Q: What does r2SCAN+rVV10 give for a surface Ru atom (bonded to 9 Ru, and to C of the adsorbate; 1.1 Å below the adsorbate-free surface's top heavy atom) beside reacted COS (split into CO (on Ru) and S (on Ru)) on O-precovered Ru(0001) (0.25 ML, hcp sites, 2×2) (at a coverage of 0.99/nm²) (remark: other products may be lower)?
A: The min. Ru-Ru bond distance is 2.64 Å, the longest Ru-Ru bond distance is 2.73 Å and the r(Ru_surf–C_ads) is 1.89 Å.